DFT results

We ran HISS on a Se(O) center in alpha-quartz silica (net spin 1 μB at charge -1 and 0 μB at charge -2, in a metastable form at charge -1) (remark: one charge is never the lowest (negative U); such values missed their lab check) and found that its vertical photoluminescence energy for electron capture at charge -1 is 1.74 eV, its vertical optical ionization energy, electron to the conduction band, initial charge state -2 is 3.88 eV, its vertical photoluminescence energy for hole capture at charge -2 is 5.09 eV and its vertical photoionisation energy for hole release from charge state -1 is 7.24 eV. When a hole-induced peroxide defect (self-trapped holes, net charge +2) in underdense amorphous InGaZnO4 (5.53 g/cm³) (charge +2, as a peroxide ion, with O bonded to Zn at 1.99 Å, Ga at 2.16 Å, In at 2.37 Å, and O bonded to Ga at 1.89 Å, Zn at 2.05 Å) is calculated with DFT (r2SCAN) (remark: a learned potential made the glass; the holes would rather be in the valence band), the O–O bond length is 1.527 Å, the highest harmonic vibrational frequency of the defect atoms (host fixed) is 809 cm⁻¹ and the mean q_Bader of that O is -0.71 e. We ran PBEsol on rescaled r2SCAN geometries on a freestanding 0.59 nm thick membrane with (001) surface orientation, made of tetragonal TaAs (tantalum arsenide) (I4_1md) (4 atomic layers, unlike faces with the top one Ta-terminated, 300 K, current along the more conductive in-plane <100> axis) (remark: not checked against measurements) and found that its ballistic conductance per unit width at E − E_F = -0.2 eV is 6.49 G₀/nm, its ballistic conductance per unit width at E − E_F = -0.1 eV is 5.77 G₀/nm, its ballistic conductance per unit width at E − E_F = +0.1 eV is 4.90 G₀/nm and its ballistic conductance per unit width at E − E_F = +0.2 eV is 5.98 G₀/nm. When an O atom (bonded to 4 In at 2.12 to 2.37 Å) in amorphous InGaZnO_x (In/Ga/Zn molar ratio 10/1/1) (defect-free, quenched sample 1) is calculated with DFT (r2SCAN) (remark: such values missed their lab check; a learned potential made the glass), the C_Q (e²qQ/h) of ¹⁷O is 2.53 MHz and the EFG asymmetry parameter η is 0.66. We ran DFT (r2SCAN) on a Ga atom (bonded to 5 O; 3.97 Å from the defect) at an O vacancy (charge 0; the missing O was bonded to 2 Ga and 2 Zn; nearest metals Ga at 1.5 Å, Ga at 1.7 Å, Zn at 2.5 Å, Zn at 2.6 Å and Ga at 3.3 Å) in amorphous Ga-Zn mixed oxide with a molar Ga-to-Zn ratio of 5:1 (remark: such values missed their lab check; a learned potential made the glass) and found that its quadrupole interaction constant C_Q of the ⁷¹Ga nucleus is 10.5 MHz and its EFG asymmetry parameter η is 0.28. When Ge(Al)–H(i) in corundum (alumina) (charge 0, C3 symmetry) is calculated with DFT (r2SCAN), the d(H–Ge) at the defect is 1.485 Å and the net spin magnetic moment is 0 μ_B. When MoF5(g) + 5/3 NH3(g) → Mo(s) + 5/6 N2(g) + 5 HF(g) is calculated with optB88-vdW//rev-vdW-DF2 (remark: this method missed its lab check, putting depositions too far uphill), the electronic contribution to the reaction energy is 2.32 eV, the free energy of reaction, ΔG_r, at 200 °C and a partial pressure of 1 bar for each gas is 0.27 eV, the free energy of reaction, ΔG_r, at 300 °C and a partial pressure of 1 bar for each gas is -0.12 eV and the free energy of reaction, ΔG_r, at 400 °C and a partial pressure of 1 bar for each gas is -0.51 eV. When a S(C) center in diamond (carbon) is calculated with DD-RSH-CAM, the ZPL (e⁻ capture at q = +2) is 2.82 eV, the relaxation energy E_rel (electron capture, initial charge +2) is 0.39 eV, the average phonon energy for electron capture in charge state +2 is 93 meV, the lower bound on the HR factor for electron capture at charge +2 is 4.2, the classical barrier height E_b for radiationless electron capture at defect charge +2 is 3.80 eV and the vertical emission energy for radiative electron capture by the +2 state is 2.43 eV. When the gas-phase dissociative ionization e⁻ + Ta(NtBu)(NEtMe)2 → Ta(NEtMe)2 + NtBu⁺ (rearranged) + 2 e⁻ is calculated with PBE0-D3(BJ)//ωB97X-D3(BJ) (remark: not checked against measurements), the thermochemical onset at 0 K is 11.77 eV. We ran ωB97M-V//ωB97X-D3(BJ) on gaseous Hf(iPr)(OMe)2 (name: isopropyldimethoxohafnium) (remark: not checked against measurements) and found that its first adiabatic ionization energy (cation relaxes to a rearranged structure) is 5.46 eV. When the dissociation of an isolated TiFCl molecule into TiF and Cl⁻ upon capture of a free electron is calculated with r2SCAN-D4//ωB97X-D3(BJ) (remark: not checked against measurements), the thermochemical onset at 0 K is 1.41 eV. When the reaction Ru(CH3C(CH)CHC(CH2)CH3)(dmpd)* → Ru(dmpd)* + CH3C(CH)CHC(CH2)CH3* on Ru(10-15) (dmpd: 2,4-dimethylpentadienyl) is calculated with harmonic transition-state theory on rev-vdW-DF2 (remark: this method missed its lab check on barriers; the barrier may be far too high, as the path may not begin at the reactant's lowest pose), the log10 of the forward rate constant in s⁻¹ at 200 °C is 1.9, the log10 of the forward rate constant in s⁻¹ at 300 °C is 4.0, the log10 of the forward rate constant in s⁻¹ at 400 °C is 5.5 and the log10 of the reverse rate coefficient in s⁻¹ per surface site at 300 °C, for unit coverages of the reacting species is -0.6. We ran detailed balance with unit sticking on optB88-vdW//rev-vdW-DF2 on MoOBr2 on Si-terminated tetragonal MoSi2(112) (remark: the same calculation in rev-vdW-DF2 missed its lab check on binding energies; some starts fell apart, so it may be short-lived) and found that its log10 k_des (s⁻¹) at 200 °C is -24.6, its log10 k_des (s⁻¹) at 300 °C is -17.0 and its log10 k_des (s⁻¹) at 400 °C is -11.7. When Si(Hf)–V(O) in baddeleyite-type hafnium oxide (charge +1, spin 1/2, on the O site with 3 Hf at a mean 2.08 Å, about C1 symmetry, nucleus: O with 1 Si at 1.72 Å and 3 Hf at 2.23 to 2.58 Å, 3.86 Å from the atom with the most spin) is calculated with hybrid DFT (HSE06) (remark: this charge is never the stable one), the p-orbital spin population in the atom's PAW sphere is 0.017 electrons. When hexafluorobutadiene adsorbed on bare AlN(10-10) (coverage 1.08 per nm², reacted: split into 3 × F (on Al) and C4F3 (on Al and N), 3 C-F bonds opened) is calculated with rev-vdW-DF2//r2SCAN+rVV10 (remark: not checked against measurements; other products may be lower), the adsorption energy with surface reaction, referenced to the gas-phase molecule (exothermic negative) is -9.08 eV. We ran LAK on r2SCAN geometries on a Ga atom (bonded to 5 O; 3.18 Å from the defect) at interstitial H (charge +1; as a hydroxyl; nearest metals Ga at 2.4 Å, In at 2.6 Å, In at 2.6 Å, In at 2.9 Å and Ga at 3.2 Å) in amorphous In-Ga-Zn oxide (In:Ga:Zn = 4:1:1) (remark: such values missed their lab check; a learned potential made the glass) and found that its quadrupole interaction constant C_Q of the ⁷¹Ga nucleus is -10.6 MHz.